First-principles data

Compound	Case	Method	Remark	Result
interstitial H in amorphous InGaZnO4 of low density (4.75 g/cm³)	168-atom sample no. 4, Fermi level at the conduction band minimum, against ½H2	r2SCAN meta-GGA	a learned potential made the glass; the activation energy is too high, to judge by measurements	E_f + E_m (lowest formation energy, long-range migration barrier), q = +1 0.33 eV
interstitial hydrogen in amorphous indium zinc oxide (In:Zn = 1:2)	E_F at CBM, ½H2 as reference state, 156-atom structure no. 5	HSE06 hybrid DFT	a learned potential made the glass; the activation energy is too high, to judge by measurements	E_f + E_m (lowest formation energy, long-range migration barrier), q = +1 0.02 eV
interstitial H in amorphous In-Ga-Zn oxide (In:Ga:Zn = 5:1:6)	162-atom sample no. 3, Fermi level at the conduction band minimum, against ½H2	DD-PBE0	a learned potential made the glass; the activation energy is too high, to judge by measurements	E_f + E_m (lowest formation energy, long-range migration barrier), q = +1 0.19 eV
oxygen vacancy in amorphous indium–gallium–zinc oxide (In:Ga:Zn atomic ratio 1:1:4)	E_F at CBM, ½O2 as reference state, 156-atom structure no. 2	HISS	a learned potential made the glass; not checked against measurements; corrected for the glass's own relaxation	E_f + E_m (lowest formation energy, long-range migration barrier), q = +2 4.45 eV
oxygen vacancy in amorphous indium–gallium–zinc oxide (In:Ga:Zn atomic ratio 1:1:2)	E_F at CBM, ½O2 as reference state, 162-atom structure no. 3	HISS	a learned potential made the glass; not checked against measurements	E_f + E_m (lowest formation energy, long-range migration barrier), q = +2 4.70 eV
oxygen vacancy in amorphous indium–gallium–zinc oxide (In:Ga:Zn atomic ratio 1:2:1)	E_F at CBM, ½O2 as reference state, 171-atom structure no. 1	HSE06 hybrid DFT	a learned potential made the glass; not checked against measurements	E_f + E_m (lowest formation energy, long-range migration barrier), q = +2 3.96 eV
oxygen vacancy in amorphous Ga–Zn–O (Ga:Zn = 1:1)	E_F at CBM, ½O2 as reference state, 162-atom structure no. 7	HISS	a learned potential made the glass; not checked against measurements	E_f + E_m (lowest formation energy, long-range migration barrier), q = +2 6.19 eV
oxygen vacancy in amorphous indium–gallium–zinc oxide (In:Ga:Zn atomic ratio 3:1:1)	E_F at CBM, ½O2 as reference state, 168-atom structure no. 6	HSE06 hybrid DFT	a learned potential made the glass; not checked against measurements	E_f + E_m (lowest formation energy, long-range migration barrier), q = +2 3.34 eV
an O vacancy in amorphous In-Ga oxide (In:Ga = 3:1)	180-atom sample no. 3, Fermi level at the conduction band minimum, against ½O2	r2SCAN meta-GGA	a learned potential made the glass; not checked against measurements	E_f + E_m (lowest formation energy, long-range migration barrier), q = +2 2.89 eV
interstitial hydrogen in amorphous indium zinc oxide (In:Zn = 2:1)	E_F at CBM, ½H2 as reference state, 168-atom structure no. 1	HSE06 (relaxed in HSE06)	a learned potential made the glass; the activation energy is too high, to judge by measurements; the highest saddle's energy is only estimated	E_f + E_m (lowest formation energy, long-range migration barrier), q = +1 -0.13 eV
hydrogen interstitial (H_i) in a-In-Ga-Zn-O with In:Ga:Zn = 3:1:2	E_F at CBM, ½H2 as reference state, 168-atom structure no. 4	r2SCAN meta-GGA	a learned potential made the glass; the activation energy is too high, to judge by measurements	E_f + E_m (lowest formation energy, long-range migration barrier), q = +1 -0.36 eV
oxygen vacancy in amorphous indium–gallium–zinc oxide (In:Ga:Zn atomic ratio 1:4:1)	mean over samples, E_F = E_c, versus ½O2	HISS	a learned potential made the glass; not checked against measurements	E_f + E_m (lowest formation energy, long-range migration barrier), q = +2 5.47 eV
hydrogen interstitial (H_i) in a-In-Ga-Zn-O with In:Ga:Zn = 4:1:1	E_F at CBM, ½H2 as reference state, 174-atom structure no. 3	r2SCAN meta-GGA	a learned potential made the glass; the activation energy is too high, to judge by measurements	E_f + E_m (lowest formation energy, long-range migration barrier), q = +1 -0.11 eV
oxygen vacancy in amorphous indium–gallium–zinc oxide (In:Ga:Zn atomic ratio 1:3:6)	E_F at CBM, ½O2 as reference state, 154-atom structure no. 5	HISS	a learned potential made the glass; not checked against measurements	E_f + E_m (lowest formation energy, long-range migration barrier), q = +2 5.16 eV
an O vacancy in amorphous In-Ga-Zn oxide (In:Ga:Zn = 2:1:3)	mean over samples, Fermi level at the conduction band minimum, against ½O2	HISS	a learned potential made the glass; not checked against measurements	E_f + E_m (lowest formation energy, long-range migration barrier), q = +2 4.00 eV
hydrogen interstitial (H_i) in a-In-Ga-Zn-O with In:Ga:Zn = 1:3:2	E_F at CBM, ½H2 as reference state, 168-atom structure no. 8	HSE06 (relaxed in HSE06)	a learned potential made the glass; the activation energy is too high, to judge by measurements	E_f + E_m (lowest formation energy, long-range migration barrier), q = +1 0.57 eV
vacant O site in amorphous Ga2O3	E_F at CBM, ½O2 as reference state, 180-atom structure no. 4	HSE06 hybrid DFT	a learned potential made the glass; not checked against measurements; corrected for the glass's own relaxation; a lower path may be missing	E_f + E_m (lowest formation energy, long-range migration barrier), q = +2 5.12 eV
oxygen vacancy in amorphous In–Ga–O (In:Ga = 1:1)	E_F at CBM, ½O2 as reference state, 180-atom structure no. 3	HSE06 hybrid DFT	a learned potential made the glass; not checked against measurements; the highest saddle's energy is only estimated; corrected for the glass's own relaxation	E_f + E_m (lowest formation energy, long-range migration barrier), q = +2 3.45 eV
oxygen vacancy in amorphous indium–gallium–zinc oxide (In:Ga:Zn atomic ratio 4:2:3)	E_F at CBM, ½O2 as reference state, 168-atom structure no. 2	HSE06 hybrid DFT	a learned potential made the glass; not checked against measurements	E_f + E_m (lowest formation energy, long-range migration barrier), q = +2 3.07 eV
oxygen vacancy in amorphous In–Zn–O (In:Zn = 1:5)	E_F at CBM, ½O2 as reference state, 150-atom structure no. 6	HISS	a learned potential made the glass; not checked against measurements	E_f + E_m (lowest formation energy, long-range migration barrier), q = +2 4.22 eV
interstitial hydrogen in amorphous indium gallium oxide (In:Ga = 1:5)	E_F at CBM, ½H2 as reference state, 180-atom structure no. 2	HSE06 hybrid DFT	a learned potential made the glass; the activation energy is too high, to judge by measurements	E_f + E_m (lowest formation energy, long-range migration barrier), q = +1 0.88 eV
oxygen vacancy in amorphous Ga–Zn–O (Ga:Zn = 1:2)	E_F at CBM, ½O2 as reference state, 156-atom structure no. 5	HISS	a learned potential made the glass; not checked against measurements	E_f + E_m (lowest formation energy, long-range migration barrier), q = +2 5.99 eV
interstitial hydrogen in amorphous indium zinc oxide (In:Zn = 1:1)	E_F at CBM, ½H2 as reference state, 162-atom structure no. 4	r2SCAN meta-GGA	a learned potential made the glass; the activation energy is too high, to judge by measurements; corrected for the glass's own relaxation	E_f + E_m (lowest formation energy, long-range migration barrier), q = +1 -0.24 eV
oxygen vacancy in amorphous indium–gallium–zinc oxide (In:Ga:Zn atomic ratio 2:1:1)	E_F at CBM, ½O2 as reference state, 171-atom structure no. 7	r2SCAN meta-GGA	a learned potential made the glass; not checked against measurements; corrected for the glass's own relaxation	E_f + E_m (lowest formation energy, long-range migration barrier), q = +2 2.83 eV
hydrogen interstitial (H_i) in a-In-Ga-Zn-O with In:Ga:Zn = 3:2:1	E_F at CBM, ½H2 as reference state, 174-atom structure no. 8	HSE06 hybrid DFT	a learned potential made the glass; the activation energy is too high, to judge by measurements	E_f + E_m (lowest formation energy, long-range migration barrier), q = +1 0.14 eV
an O vacancy in amorphous Ga-Zn oxide (Ga:Zn = 2:1)	168-atom sample no. 2, Fermi level at the conduction band minimum, against ½O2	HSE06 hybrid DFT	a learned potential made the glass; not checked against measurements	E_f + E_m (lowest formation energy, long-range migration barrier), q = +2 5.07 eV
oxygen vacancy in amorphous Ga–Zn–O (Ga:Zn = 5:1)	E_F at CBM, ½O2 as reference state, 174-atom structure no. 3	HISS	a learned potential made the glass; not checked against measurements; the highest saddle's energy is only estimated; corrected for the glass's own relaxation	E_f + E_m (lowest formation energy, long-range migration barrier), q = +2 5.73 eV
interstitial H in amorphous In-Sn-Zn oxide (In:Sn:Zn = 3:1:2)	145-atom sample no. 4, Fermi level at the conduction band minimum, against ½H2	HSE06 hybrid DFT	a learned potential made the glass; the activation energy is too high, to judge by measurements	E_f + E_m (lowest formation energy, long-range migration barrier), q = +1 -0.07 eV
an O vacancy in amorphous In-Ga-Zn oxide (In:Ga:Zn = 2:1:2)	161-atom sample no. 2, Fermi level at the conduction band minimum, against ½O2	HISS	a learned potential made the glass; not checked against measurements	E_f + E_m (lowest formation energy, long-range migration barrier), q = +2 4.20 eV
oxygen vacancy in amorphous In–Zn–O (In:Zn = 5:1)	E_F at CBM, ½O2 as reference state, 174-atom structure no. 6	DD-PBE0	a learned potential made the glass; not checked against measurements	E_f + E_m (lowest formation energy, long-range migration barrier), q = +2 3.11 eV